Simulation summary

With TM, we obtain for TaMoRu3Pt3 (space group P-6m2, No. 187) a density of states within about 0.4 eV of the Fermi level of 0.617 states/eV per atom.

Calculations on Ta substituting for Hf in Hf2Pt2AlSb (space group Fdd2) (1 in 8) with LDA yield a calculated widest gap near the Fermi level of 1.009 eV and a calculated gap between filled and empty levels of 0.000 eV.

Calculations on a neutral Br monovacancy (V_Br) in BaO6Br2 (space group C2/c, No. 15) (36-atom simulation cell) with mBEEF yield a net spin moment of the cell of 1 μB and a largest spin moment on one atom of 0.378 μB.

With optB88-vdW, we obtain for Sc2SbBi (space group Pbcm, No. 57) (remark: doubtful: it includes the strain energy of another functional's geometry) a formation energy of -0.9 eV/atom.

With LDA, we obtain for neutral antisite Y on the Sn sublattice (Y_Sn) in YAl4Sn (space group F-43m, No. 216) (48-atom supercell, referenced to the pure elements) (remark: doubtful: it includes the strain energy of another functional's geometry) a formation energy of -2.2 eV.

Calculations on F substituting for O (site 7 of 7) in CaMnP2O7 (space group P-1) (1 in 28) with r2SCAN yield a net spin moment of the cell of 19 μB and a largest spin moment on one atom of 4.585 μB.

With r2SCAN, we obtain for the (100) face of Sr2Sb (space group I4/mmm, No. 139) (slab thickness = 7.4 Å) a mean distance to the nearest neighbour of 3.385 Å, a distance between the film's outermost nuclei of 6.341 Å and a shortest distance between two atoms of 3.213 Å.

With GAM, we obtain for Ta5Ga3 (space group I4/mcm, No. 140) a density of states within about 0.4 eV of the Fermi level of 0.602 states/eV per atom.

Calculations on the (10-10) face of YRhZn (space group P-62m, No. 189) (slab thickness = 12.2 Å) with HSE06 yield a calculated band gap of 0.0 eV.

Calculations on TiPd2Sb (space group P4/mmm, No. 123) with r2SCAN yield a density of states within about 0.4 eV of the Fermi level of 0.670 states/eV per atom.

Calculations on Y3Sb2Te (space group P-3m1, No. 164) with r²SCAN+D3(BJ)-ATM yield a volume of 29 Å³/atom.

With TM, we obtain for neutral antisite Hf on the Ti sublattice (Hf_Ti) in Cr2TiHf2N5 (space group R-3m, No. 166) (40-atom supercell, referenced to the pure elements) (remark: doubtful: it includes the strain energy of another functional's geometry) a formation energy of 0.0 eV.